Computed values

* antipolar orthorhombic (Pbca) HfO2 doped with 6.25 cat.% La, charge-compensated by oxygen vacancies on 1.56% of the O sites, +3% biaxial strain relative to the polar phase's (001) plane, lowest-energy orientation for this phase, one Hf30La2O63 SQS cell: r2SCAN+rVV10 volume per cation site 34.57 Å³, mean in-plane stress (positive if tensile) 9.9 GPa
* gas-phase ligand exchange between W(CH3)3F3 and Al(CH3)3 to form W(CH3)4F2 and Al(CH3)2F: r2SCAN-D4//ωB97X-D3(BJ) (remark: not checked against measurements) transition-state enthalpy at 298 K (relative to the separated reactants, singlet path, step 1 of 2) -52.4 kJ/mol
* gallium phosphide [No. 216], Ga primary knock-on atom (PKA), E_recoil = 13.1 eV, single run, T = 0 K, N = 144 atoms, CN = 4 (P), PKA direction [-1 1 0.2], 43° off the PKA→P bond vector, impact parameter b = 0.5 Å to Ga 3.8 Å ahead: RPBE on r2SCAN geometries (remark: not checked against measurements) potential energy over the perfect crystal's (at the trajectory's highest frame) 9.25 eV
* C-type scandium oxide, Pb dopant on a Sc site, at the 8a Wyckoff position with 6 O nearest neighbours, average distance 2.12 Å: DD-RSH-CAM distance from the Pb atom to its nearest neighbour, O (charge +1) 2.14 Å, displacement of the Pb atom from the lattice site (charge +1) 0.00 Å, distance from the Pb atom to its nearest neighbour, O (charge -1) 2.42 Å, displacement of the Pb atom from the lattice site (charge -1) 0.03 Å
* pristine (001) facet of C54-type TiSi2, C atom (in C4H10N; bonded to 2 H, N and C; one of 2 alike) of reacted Ta(NtBu)(NEt2)3 (split into C12H29N3Ta (on Si and Ti) and C4H10N (on Si and Ti)), adsorption density 0.64 nm⁻²: RPBE ΔSCF on r2SCAN+rVV10 geometries (remark: not checked against measurements; the thin slab distorts; the surface is metastable, as it has a lower form; other products may be lower) core-level C 1s binding-energy shift (relative to C bonded to 2 H, N and C in gaseous Ta(NtBu)(NEt2)3, a mean over 6 such atoms, after adding the adsorbate-free surface's work function) -1.36 eV
* clean (111) surface of iridium, intact adsorbed GeCl4, adsorption density 0.98 nm⁻²: r2SCAN on r2SCAN+rVV10 geometries (remark: partly dissociated, with a bond stretched by over 18%; at best metastable, as a reacted form is lower) work function with the adsorbate 5.72 eV
* hydroxylated hexagonal La2O3(0001), with 10.0 OH per nm², reaction O-H* + O-AlMeCl* → (O)2AlCl* + CH4 (later ligand exchange; following O-H* + AlMe2Cl → O-AlMeCl* + CH4; the grafted Al is bonded to one O and one OH of the surface), 1.20 nm² cell: rev-vdW-DF2//r2SCAN+rVV10 (remark: r2SCAN+rVV10 missed its lab check on barriers) activation barrier 1.76 eV, reverse barrier (from the adsorbed products) 0.93 eV
* polar orthorhombic (Pca21) ZrO2 with Ce on 12.5% of the cation sites, film orientation (111), biaxial strain 0%, one Zr28Ce4O64 SQS, switching path: uniform, via Pbcm, oxygen through the cation planes: r2SCAN (remark: not checked against measurements) switching barrier 144.7 meV per formula unit, energy of the reversed state relative to the start, with the dopants left in place -0.2 meV per formula unit, spontaneous polarization (half the charge switched along c) 72.1 μC/cm²
* gaseous AlCl2(OPh), name: dichloro(phenoxo)aluminium: G0W0@ωB97X-D3(BJ)//ωB97X-D3(BJ) (remark: not checked against measurements) binding energy of occupied level 14 (counted from the highest, with levels of like energy grouped) 16.7 eV, binding energy of occupied level 15 (counted from the highest, with levels of like energy grouped) 18.0 eV, binding energy of occupied level 16 (counted from the highest, with levels of like energy grouped) 19.8 eV, binding energy of occupied level 17 (counted from the highest, with levels of like energy grouped) 20.1 eV, binding energy of occupied level 18 (counted from the highest, with levels of like energy grouped) 23.5 eV, binding energy of occupied level 19 (counted from the highest, with levels of like energy grouped) 25.4 eV
* the aqueous conversion of [Te(C2HO4)(OH)3] (seesaw, singlet, ligand bound by 1 carboxyl O, protonated at carboxyl O) to [Te(C2O4)(OH)2(H2O)] (square pyramidal, singlet, ligand bound by 2 carboxyl O), balanced by liquid water; ligand, in any protonation state: oxalate: r2SCAN-D4/SMD//B3LYP-D4 with no outer waters (remark: not checked against measurements) standard Gibbs energy change at 25 °C 5.9 kJ/mol
* Ag in place of one Ta atom 3.3 Å below the N-terminated ε-TaN(10-11) surface: rev-vdW-DF2 (remark: this method missed its lab check on pure metals) substitution energy (Ag taken from solid Ag, Ta returned to solid Ta) 4.72 eV
* monoclinic HfO2 [P21/c], Nb on Hf's site next to Si on Hf's site, net spin 2 μB at charge -1 and 1 μB at charge -2, in a metastable form at charge -2: HSE06 (remark: from an extrapolated curve; such barriers missed their lab check, and real ones can be far lower) Marcus capture barrier (electron capture at charge -1) 0.09 eV
* the gas-phase protolysis Pt(CH2CHCH2)2 + HBr → Pt(CH2CHCH2)Br + CH3CHCH2: ωB97X-D3(BJ) reaction entropy at 298 K and 1 bar 53.6 J/(mol K), zero-point contribution to the reaction enthalpy 9.7 kJ/mol
* a single Ru adatom on Pt(111) under 1.5% of biaxial compression: transition-state theory on r2SCAN+rVV10 (remark: not checked against measurements) rate per path of hopping in the easiest direction (25 °C) 1e+09 s⁻¹, rate per path of hopping in the easiest direction (100 °C) 5e+09 s⁻¹, rate per path of hopping in the easiest direction (250 °C) 3e+10 s⁻¹, rate per path of hopping in the easiest direction (400 °C) 8e+10 s⁻¹
* (111) face of bare rhodium, ordered monolayer of the alkyne C10H18 (R-C≡CH → RCC* + ½ H2, R = octyl), 5.36 × 10¹⁴ molecules/cm², 1 per cell: BEEF-vdW on rev-vdW-DF2 geometries (remark: this kind of calculation missed its lab check; such changes were mostly too negative) change in work function on coating -1.39 eV
* a-Na2Si2O5, one Ar atom, at one cell's bottleneck, in a ring of 4 Na, 3 Si and 7 O atoms, centred 0.98 Å from the nearest atom of the undisturbed glass, closest contact Ar to O 2.71 Å, at the transition state: r2SCAN+rVV10 (remark: a learned potential made the glass; bonds of the glass change) harmonic wavenumber of the guest with the glass held still (highest mode) 200 cm-1, harmonic wavenumber of the guest with the glass held still (2nd highest mode) 100 cm-1
* the reaction Ru(CO)* → Ru* + CO* on Al-terminated RuAl(100) precovered with 16.7 O per nm², 1.07 nm² cell: harmonic transition-state theory on rev-vdW-DF2 (remark: this method missed its lab check on clean surfaces' barriers; the surface itself rearranges; the layer rearranges into a lower form than its reference; the layer has a lower arrangement that the search missed; counts from the reactant's rearranged layer; the top may be too high, as its layer is in a higher form than the reactant's; only an estimate, as no saddle converged; may be too fast, as any rise to the separated fragments isn't counted) log10 of the forward rate constant in s⁻¹ (200 °C) -3.6, log10 of the forward rate constant in s⁻¹ (300 °C) -0.7, log10 of the forward rate constant in s⁻¹ (400 °C) 1.3
* cubic yttrium oxide [No. 206], complex formed by a Zr dopant on an Y site and a native O interstitial, charge state +1, C1 symmetry: HSE06 at r2SCAN's lattice bond length O-O (at the defect) 1.445 Å
* SrO-terminated tetragonal SrTiO3(001), hydroxylated and reconstructed, with bridging OH (two Sr each) and lattice OH, and F in place of 5.0 OH per nm², reaction OH(surface) + HF(g) → F(surface) + H2O(g), surface unit cell of 1.21 nm²: HSE06//r2SCAN+rVV10 (remark: not checked against measurements) mean reaction energy (from zero up to this coverage) -0.69 eV, mean reaction energy (from 3.3 per nm² up to this coverage) -0.50 eV
* second transition state in the aqueous cleavage of the Si-O bond of Si(NH2)3-OSiH3 (a cluster model of silicon oxynitride) by H2F3⁻, 3 further explicit waters, etchant at 1 mol/L, associative path; at this point: 2 H transfers: ωB97M-V/SMD//B3LYP-D4 Si-O Wiberg bond order (bond to the leaving group) 0.65, intrinsic atomic orbital charge on the central Si 1.81 e, intrinsic atomic orbital charge on the leaving O -1.01 e
* first intermediate along the water-hydrolysis pathway of the Si-Ge bond of Si(OH)2F-GeH3 (SiGe cluster) in aqueous solution, 3 further explicit waters, in pure water, associative path; at this point: adduct: ωB97M-V/SMD//B3LYP-D4 Si-Ge Wiberg bond order (bond to the leaving group) 0.85, intrinsic atomic orbital charge on the central Si 1.60 e, intrinsic atomic orbital charge on the leaving Ge 0.10 e
* 4H-SiC(0001), with one H on each top Si atom, recoil ejection of C from the surface, kick 50° from the outward normal at a random open azimuth to the C atom, which has 4 C-Si bonds to the surface and lies 2.10 Å below the highest atom, 0.98 nm² cell at 0 K, one trajectory after a recoil of 21.06 eV: r2SCAN molecular dynamics rise of the C (at 47.19 fs) 3.55 Å, rise of the C (at 56.82 fs) 4.04 Å, rise of the C (at 68.33 fs) 4.54 Å, rise of the C (at 80.17 fs) 5.01 Å
* c-boron nitride, C dopant on a B site, μ_tot(q = 0) = 1 μB, μ_tot(q = -1) = 0 μB: HISS (remark: one charge is never the lowest (negative U); such values missed their lab check) emission width at 0 K (hole capture at charge -1) 0.87 eV
* OH-terminated amorphous Al2O3 (7.2 OH nm⁻²), surface Al atom (bonded to 5 O, and to N of the adsorbate; 1.8 Å below the adsorbate-free surface's top heavy atom) beside intact adsorbed W(NtBu)2(NMe2)2, adsorption density 0.45 nm⁻²: r2SCAN+rVV10 (remark: one small patch, and a learned potential made the glass; the surface is metastable, as it has a lower form; at best metastable, as a reacted form is lower) shortest bond length Al-O 1.83 Å, longest bond length Al-O 2.22 Å, bond length Al-N (to the adsorbate) 1.98 Å